DFT results

GaIr2Mg (Fm-3m) | DFT-PBEsol | electrical resistivity of a square nanowire 8 nm wide at 300 K 12.4 μΩ cm
BaMg2Bi2 (P-3m1) | r2SCAN+rVV10 | DOS effective mass of electrons m_de 1.27 m0 | effective electron mass m_n* in the direction of lowest mass 0.24 m0 | m*_e along the heaviest axis 1.67 m0 | CB to CB+1 separation ΔE at the CBM k-point 1.90 eV | hole density-of-states effective mass 0.80 m0 | minimum eigenvalue of the hole effective-mass tensor 0.35 m0
O4Zn2Zr (R-3m) | r2SCAN+rVV10 | total magnetic moment per atom 0.00 μB per atom
As4BrNaO6 (P-31m) | DFT (r2SCAN) | high-frequency dielectric constant 3.87